Simulation summary

Q: What does r²SCAN+rVV10 give for C11H9BrN2O2 (P-1)?
A: The Vzz(Br) is 72.2 ×10²¹ V/m², the EFG asymmetry parameter η at the Br site is 0.06, the size of the Br NMR quadrupolar coupling CQ is 539 MHz and the highest-frequency Br NQR line is 270 MHz.

Q: What does r2SCAN give for AlGaCuNi (F-43m)?
A: The volume-specific absorption cross-section σ_abs/V of a small sphere in H₂O (400–700 nm) is 13 μm²/μm³ and the volume-specific absorption cross-section σ_abs/V of a small sphere in H₂O (700–1350 nm) is 8.2 μm²/μm³.

Task: estimate the HSE06 result for KSr(CO3)2 (C2/c).
Answer: maximum absolute local magnetic moment on O (atomic-sphere integration) 0.12 μB

Task: estimate the r2SCAN result for TiInCuS₄ (Imma).
Answer: minimum Cu–S interatomic distance 2.29 Å, minimum Ti–S interatomic distance 2.46 Å and minimum In–S interatomic distance 2.56 Å

Q: What does r²SCAN+rVV10 give for Tl₂MnSiPo₄ (I-42m)?
A: The absolute value of the spin moment μS at the Mn site (SOC included) is 4.41 μB.

Task: estimate the r²SCAN+rVV10 result for Pr2Nd2NCl5 (C2/m).
Answer: formation energy -2.24 eV/atom

Task: estimate the r²SCAN+rVV10 result for ordered TlIn₀.₅Ga₀.₅I₂ (P2/m).
Answer: mh* (∥ b) 0.28 mₑ, hole effective mass mh* at 2° from [001] 0.30 mₑ and hole effective mass at 2 degrees from the direction perpendicular to the bc plane 0.33 mₑ

Q: What does r²SCAN+rVV10 give for Sr2GaGeSe5 (Cmc21)?
A: The worst-axis ρ0λ is 448 ×10⁻¹⁶ Ω m² and the spin polarisation of the current is -3 %.

Task: estimate the r2SCAN result for NbIr₃Rb₂O₁₂ (C2).
Answer: formation energy -1.41 eV/atom

Q: What does r2SCAN give for Co₂GdSi₂ (I4/mmm)?
A: The unscreened Drude plasma energy is 3.15 eV, the lowest-energy plasmon is 17.89 eV, the localized surface plasmon resonance quality factor −ε1/ε2 at 633 nm is 0.03, the total solar absorptance of an opaque surface is 47 %, the VLT (10 nm film) is 34 % and the energy width ΔE of the hyperbolic window is 0.00 eV.

Q: What does r²SCAN+U give for NbMn₃O₈ (Cc)?
A: The formation energy is -2.14 eV/atom.

Q: What does r²SCAN+U give for Yb₂CuPo₂O₁₄S₂ (P-1)?
A: The mass per unit volume is 6.22 g cm⁻³ and the DFT+SOC formation energy is -1.898 eV/atom.

Task: estimate the r2SCAN result for Ta2NbPt8 (C2/m).
Answer: V/N 15.9 Å³ per atom

Q: What does r2SCAN give for CaLa2CoSn (P4/mmm)?
A: The Fermi-level density of states is 0.51 per eV per atom.

Task: estimate the r2SCAN result for AgAu7Ga3 (C2/m).
Answer: number of electrons in occupied 4p states per Ga atom 2.3 and mean energy of the filled gallium 4p states measured from the Fermi level -4.13 eV

Task: estimate the r²SCAN+U result for ordered Ba₀.₇₅Sr₁.₂₅CuCoO₆ (Cm).
Answer: Ba 5d projected DOS at the Fermi level (states/eV per Ba atom) 0.024, Sr 4d projected DOS at the Fermi level (states/eV per Sr atom) 0.026, Cu 3d projected DOS at the Fermi level (states/eV per Cu atom) 0.32, Co 3d projected DOS at the Fermi level (states/eV per Co atom) 0.18 and O 2p projected DOS at the Fermi level (states/eV per O atom) 0.56